First-principles data

Compound & Case & experimental value & Theory & Calculated widest gap near the Fermi level [eV] & Calculated gap between filled and empty levels [eV] \\
\hline
chalcopyrite silver aluminum sulfide & Sn$_\text{S}$ center, 25% Sn substitution & undoped AgAlS2 (chalcopyrite, I-42d): band gap = 3.13 eV & DFT-r2SCAN & 0.779 & 0.779 \\